r2SCAN meta-GGA predicts that BaPr₂S₅Zn in I4/mcm, tetragonal has a crystallographic density Dx of 4.97 g/cm^3 and an energy above the lowest-energy combination of other phases of 5 meV per atom.
r2SCAN meta-GGA predicts that Ca6Cu2Sn7 in C2/m has a crystallographic density Dx of 4.98 g/cm^3, an energy above the lowest-energy combination of other phases of -5 meV per atom, a cohesive energy Ec of 3.48 eV atom⁻¹ and a N(EF) of 0.27 per eV per atom.
r2SCAN+U gives La₁₁O₃₆V₁₂ in P1, triclinic a crystallographic density Dx of 6.31 g/cm^3 and an energy above the lowest-energy combination of other phases of 12 meV per atom.
r2SCAN+rVV10 predicts that ordered Mg₀.₂₅Hg₀.₇₅Te in I-42m, tetragonal has a crystallographic density Dx of 6.86 g/cm^3, an energy above the lowest-energy combination of other phases of 13 meV per atom and a cohesive energy Ec of 2.12 eV atom⁻¹.
r2SCAN meta-GGA predicts that Sm2W3Si4 in P21/c has a crystallographic density Dx of 10.38 g/cm^3, an energy above the lowest-energy combination of other phases of 11 meV per atom and a N(EF) of 0.31 per eV per atom.
r2SCAN+rVV10 gives CoIn₃₁Se₁₆Sn₁₆ in P2, monoclinic a crystallographic density Dx of 5.48 g/cm^3, an energy above the lowest-energy combination of other phases of 78 meV per atom, a cohesive energy Ec of 3.16 eV atom⁻¹ and a N(EF) of 0.00 per eV per atom.
r2SCAN meta-GGA predicts that C₄HfZr₄ in I4/m, tetragonal has a crystallographic density Dx of 7.54 g/cm^3, an energy above the lowest-energy combination of other phases of 37 meV per atom, a cohesive energy Ec of 7.56 eV atom⁻¹ and a N(EF) of 0.24 per eV per atom.
r2SCAN+rVV10 predicts that C₆H₄B₂N₂SeCl₆ in C2/c, monoclinic has a crystallographic density Dx of 2.10 g/cm^3, an energy above the lowest-energy combination of other phases of 192 meV per atom and a cohesive energy Ec of 4.65 eV atom⁻¹.
r2SCAN meta-GGA gives Au₆CdIn in Amm2, orthorhombic a crystallographic density Dx of 16.10 g/cm^3, an energy above the lowest-energy combination of other phases of 1 meV per atom, a cohesive energy Ec of 3.15 eV atom⁻¹ and a N(EF) of 0.30 per eV per atom.
r2SCAN meta-GGA predicts that NTaV in P4/nmm, tetragonal has a crystallographic density Dx of 11.81 g/cm^3, an energy above the lowest-energy combination of other phases of 63 meV per atom, a cohesive energy Ec of 6.78 eV atom⁻¹ and a N(EF) of 0.41 per eV per atom.
r2SCAN+rVV10 gives HfIn₃Rh₄ in I4/mmm, tetragonal a crystallographic density Dx of 11.85 g/cm^3, an energy above the lowest-energy combination of other phases of -2 meV per atom, a cohesive energy Ec of 5.46 eV atom⁻¹ and a N(EF) of 0.37 per eV per atom.
r2SCAN meta-GGA gives BaVO3 in Pm-3m a crystallographic density Dx of 6.44 g/cm^3, an energy above the lowest-energy combination of other phases of 79 meV per atom, a cohesive energy Ec of 6.00 eV atom⁻¹ and a N(EF) of 0.30 per eV per atom.
r2SCAN+U gives Ba₈Cr₇F₄₀Sb in P1, triclinic a crystallographic density Dx of 4.86 g/cm^3 and an energy above the lowest-energy combination of other phases of 16 meV per atom.
r2SCAN+rVV10 gives Ba₂PdZn in R3m, rhombohedral a crystallographic density Dx of 5.00 g/cm^3 and a cohesive energy Ec of 3.07 eV atom⁻¹.
r2SCAN meta-GGA predicts that Au₄Cu₅ in I4/mmm, tetragonal has a crystallographic density Dx of 14.30 g/cm^3, an energy above the lowest-energy combination of other phases of 9 meV per atom, a cohesive energy Ec of 3.73 eV atom⁻¹ and a N(EF) of 0.26 per eV per atom.
r2SCAN+rVV10 gives Au₆Rb₄S₂Se₃ in P31m, trigonal a crystallographic density Dx of 6.80 g/cm^3, an energy above the lowest-energy combination of other phases of 7 meV per atom and a cohesive energy Ec of 3.38 eV atom⁻¹.
r2SCAN meta-GGA predicts that Ag₈B₈C₃₁N₃₂Os in P1, triclinic has a crystallographic density Dx of 2.22 g/cm^3, an energy above the lowest-energy combination of other phases of 628 meV per atom and a cohesive energy Ec of 5.53 eV atom⁻¹.
r2SCAN meta-GGA predicts that Mg₃Nb₂O₈ in C2/c, monoclinic has a crystallographic density Dx of 4.48 g/cm^3, an energy above the lowest-energy combination of other phases of 29 meV per atom and a cohesive energy Ec of 6.10 eV atom⁻¹.
optB88-vdW gives Ba2Bi in I4/mmm a crystallographic density Dx of 6.03 g/cm^3, an energy above the lowest-energy combination of other phases of 9 meV per atom and a N(EF) of 0.57 per eV per atom.
r2SCAN meta-GGA gives NiS₄Tb₅ in C2/m, monoclinic a crystallographic density Dx of 7.55 g/cm^3, an energy above the lowest-energy combination of other phases of 22 meV per atom and a N(EF) of 0.48 per eV per atom.
r2SCAN+rVV10 predicts that N₅OTi₆ in C2/m, monoclinic has a crystallographic density Dx of 5.44 g/cm^3, an energy above the lowest-energy combination of other phases of 4 meV per atom, a cohesive energy Ec of 6.86 eV atom⁻¹ and a N(EF) of 0.49 per eV per atom.
r2SCAN meta-GGA predicts that GaHf₂Sb₃ in P-4m2, tetragonal has a crystallographic density Dx of 9.91 g/cm^3, an energy above the lowest-energy combination of other phases of -18 meV per atom, a cohesive energy Ec of 4.38 eV atom⁻¹ and a N(EF) of 0.34 per eV per atom.
r2SCAN meta-GGA predicts that Ba₃P₄Pd₄ in Pmmm, orthorhombic has a crystallographic density Dx of 6.70 g/cm^3, an energy above the lowest-energy combination of other phases of 28 meV per atom, a cohesive energy Ec of 4.26 eV atom⁻¹ and a N(EF) of 0.29 per eV per atom.
r2SCAN+rVV10 predicts that La16OsPd15Sb32 in I-42m has a crystallographic density Dx of 8.02 g/cm^3, an energy above the lowest-energy combination of other phases of 24 meV per atom, a cohesive energy Ec of 4.59 eV atom⁻¹ and a N(EF) of 0.57 per eV per atom.